{"formula": "Ta2WGe3Si3", "sg": "C2", "case": "(001) face, slab thickness = 6.6 Å", "xc": "optB88-vdW", "mean density of states in a window of roughly ±0.2 eV centred on EF [states/eV per atom]": 0.699}
{"formula": "Ti3Nb2Al2", "sg": "R-3m", "xc": "r2SCAN+rVV10", "mean density of states in a window of roughly ±0.2 eV centred on EF [states/eV per atom]": 1.109}
{"formula": "Ti2VSi2Ge", "sg": "Cmmm", "xc": "LDA", "mean density of states in a window of roughly ±0.2 eV centred on EF [states/eV per atom]": 0.623}
{"formula": "RuIr", "sg": "P-6m2", "case": "(11-20) face, slab thickness = 5.4 Å", "xc": "r2SCAN+SOC", "mean density of states in a window of roughly ±0.2 eV centred on EF [states/eV per atom]": 1.338}
{"formula": "Ta3W2Mo3", "sg": "Immm", "case": "(010) face, slab thickness = 9.0 Å", "xc": "HSE06", "remark": "doubtful", "mean density of states in a window of roughly ±0.2 eV centred on EF [states/eV per atom]": 0.440}
{"formula": "Ni2Zr2Ge3", "sg": "Cmcm", "case": "(110) face, slab thickness = 7.6 Å", "xc": "r2SCAN", "mean density of states in a window of roughly ±0.2 eV centred on EF [states/eV per atom]": 0.634}
{"formula": "Ca2YZn3", "sg": "P4/mmm", "case": "(110) face, slab thickness = 10.1 Å", "xc": "SCAN+rVV10", "mean density of states in a window of roughly ±0.2 eV centred on EF [states/eV per atom]": 0.680}
{"formula": "CuTiGe", "sg": "I4/mmm", "case": "(001) face, slab thickness = 13.0 Å", "xc": "PBEsol", "mean density of states in a window of roughly ±0.2 eV centred on EF [states/eV per atom]": 0.536}
{"formula": "orthorhombic PtSi", "sg": "Pnma", "case": "(001) face, slab thickness = 11.8 Å", "xc": "LDA", "mean density of states in a window of roughly ±0.2 eV centred on EF [states/eV per atom]": 0.299}
{"formula": "FeIr2Pd", "sg": "R-3m", "case": "(11-20) face, slab thickness = 8.1 Å", "xc": "TM", "mean density of states in a window of roughly ±0.2 eV centred on EF [states/eV per atom]": 1.164, "spin polarisation in the vicinity of the Fermi level [%]": 0.99, "largest atomic spin magnetic moment [Bohr magnetons]": 2.930}
{"formula": "BaIr4Ge6", "sg": "I-42m", "case": "(001) face, slab thickness = 13.4 Å", "xc": "PBEsol", "mean density of states in a window of roughly ±0.2 eV centred on EF [states/eV per atom]": 0.426}
{"formula": "La2AlSi", "sg": "Amm2", "case": "(010) face, slab thickness = 4.5 Å", "xc": "PBEsol", "remark": "doubtful", "mean density of states in a window of roughly ±0.2 eV centred on EF [states/eV per atom]": 1.255}
{"formula": "La3Zn2", "sg": "I4/mmm", "case": "(001) surface, 9.5 Å film", "xc": "LDA", "mean density of states in a window of roughly ±0.2 eV centred on EF [states/eV per atom]": 0.940}
{"formula": "RhAu4", "sg": "I4/m", "case": "(100) face, slab thickness = 9.5 Å", "xc": "HSEsol", "mean density of states in a window of roughly ±0.2 eV centred on EF [states/eV per atom]": 0.519}
{"formula": "Mg2YAs2", "case": "(11-20) film, about 11 Å thick (on the ordered crystal's own axes), with Cd for the outermost Mg", "xc": "r2SCAN", "mean density of states in a window of roughly ±0.2 eV centred on EF [states/eV per atom]": 0.297}
{"formula": "Ta2W4Mo", "sg": "Cm", "case": "(010) face, slab thickness = 6.7 Å", "xc": "HSE06", "mean density of states in a window of roughly ±0.2 eV centred on EF [states/eV per atom]": 0.707}
{"formula": "TiCoAgAl", "sg": "P4mm", "case": "(110) surface, 4.0 Å film", "xc": "PBEsol", "remark": "doubtful", "mean density of states in a window of roughly ±0.2 eV centred on EF [states/eV per atom]": 0.931}
{"formula": "V8Mo", "sg": "I4/mmm", "case": "(100) face, slab thickness = 8.9 Å", "xc": "PBEsol", "mean density of states in a window of roughly ±0.2 eV centred on EF [states/eV per atom]": 1.225}
{"formula": "LaRuFeP2", "sg": "I-4m2", "xc": "r2SCAN", "mean density of states in a window of roughly ±0.2 eV centred on EF [states/eV per atom]": 0.627}
{"formula": "ZrTiSi2", "sg": "Pmn21", "case": "(100) surface, 3.7 Å film", "xc": "PBEsol", "mean density of states in a window of roughly ±0.2 eV centred on EF [states/eV per atom]": 0.752}
{"formula": "U2O2Te", "sg": "I4/mmm", "case": "(101) surface, 7.4 Å film", "xc": "vdW-DF2", "remark": "doubtful", "mean density of states in a window of roughly ±0.2 eV centred on EF [states/eV per atom]": 0.915, "spin polarisation in the vicinity of the Fermi level [%]": 90.65}
{"formula": "Ti3MoNi2", "sg": "P4/mmm", "xc": "r2SCAN+rVV10", "mean density of states in a window of roughly ±0.2 eV centred on EF [states/eV per atom]": 1.071}
{"formula": "MgPt5Ag2", "sg": "I4/mmm", "case": "(100) face, slab thickness = 3.9 Å", "xc": "PBEsol", "mean density of states in a window of roughly ±0.2 eV centred on EF [states/eV per atom]": 1.147}
{"formula": "TiTaIn2", "sg": "P4/mmm", "xc": "r2SCAN-L", "mean density of states in a window of roughly ±0.2 eV centred on EF [states/eV per atom]": 0.579, "mean carrier speed at the Fermi energy [10⁵ m/s]": 3.909}
{"formula": "ScZr2Au6", "sg": "C2/m", "case": "(010) face, slab thickness = 23.0 Å", "xc": "r2SCAN+SOC", "mean density of states in a window of roughly ±0.2 eV centred on EF [states/eV per atom]": 0.433}
{"formula": "Ti2Ru3Ni2Al3", "sg": "P4mm", "case": "(110) face, slab thickness = 8.5 Å", "xc": "HSE06", "mean density of states in a window of roughly ±0.2 eV centred on EF [states/eV per atom]": 0.332}
{"formula": "BaCo2B2", "sg": "I4/mmm", "xc": "r2SCAN", "mean density of states in a window of roughly ±0.2 eV centred on EF [states/eV per atom]": 0.351}
{"formula": "YMn2Ga4", "sg": "I4/mmm", "case": "(101) face, slab thickness = 8.0 Å", "xc": "PBEsol", "mean density of states in a window of roughly ±0.2 eV centred on EF [states/eV per atom]": 0.735, "spin polarisation in the vicinity of the Fermi level [%]": -34.49, "largest atomic spin magnetic moment [Bohr magnetons]": 3.165}
{"formula": "Y5CuGa4", "sg": "P4/mmm", "case": "(101) face, slab thickness = 13.7 Å", "xc": "SG4", "mean density of states in a window of roughly ±0.2 eV centred on EF [states/eV per atom]": 0.719}
{"formula": "HfZrCuSi4", "sg": "Cmcm", "case": "(001) face, slab thickness = 3.7 Å", "xc": "r2SCAN", "mean density of states in a window of roughly ±0.2 eV centred on EF [states/eV per atom]": 0.435}
{"formula": "EuCd2Sb2", "sg": "P-3m1", "case": "(0001) face, slab thickness = 22.3 Å", "xc": "r2SCAN", "remark": "doubtful", "mean density of states in a window of roughly ±0.2 eV centred on EF [states/eV per atom]": 0.464}
{"formula": "AuAgIn", "sg": "I4mm", "xc": "HISS", "mean density of states in a window of roughly ±0.2 eV centred on EF [states/eV per atom]": 0.190}